First-principles data

At the LAK level, tetragonal Al2GaN2As (I4mm) shows a computed E_g of 0.00 eV. In the lab, Ru2Ge3 (tetragonal high-temperature phase, P-4c2) shows a band gap of 0.34 eV (high-temperature phase, gap derived from resistivity, resistivity vs temperature). At the GLLB-SC level, rhombohedral Ru2Ge3 (R-3c) shows a computed E_g of 0.25 eV. According to r2SCAN-L, tetragonal CsKCuBrCl6 (P4_2/mmc) has a computed E_g of 0.76 eV. According to HSE06, tetragonal Pb2CdTe3 (I4/mmm) has a computed E_g of 0.00 eV. According to PBEsol, trigonal Al2TeO6 (P-31m) (-3% (11-20) biaxial strain) has a computed E_g of 2.01 eV. According to PBEsol, tetragonal BaSrAu4Sn4 (P4mm) has a computed E_g of 0.00 eV. According to N12, MoPO5 (C2/c) (at 4 GPa) has a computed E_g of 0.00 eV. At the r2SCAN0 level, orthorhombic GeH2ClI (Pna2_1) (at 8 gigapascals) shows a computed E_g of 5.03 eV. At the AM05 level, tetragonal B4P3As (I-42m) (uniaxially strained by -2% along [001]) shows a computed E_g of 0.77 eV. At the DSH level, Sc6WO12 (R-3) (-2.4% biaxial strain in the (0001) plane) shows a computed E_g of 5.53 eV. According to r2SCAN+D3(BJ), F (Cmce) has a computed E_g of 3.93 eV. According to HSEsol, rhombohedral Rh4Ru (R-3m) (lattice fixed to that of Rh4Ni) has a computed E_g of 0.00 eV.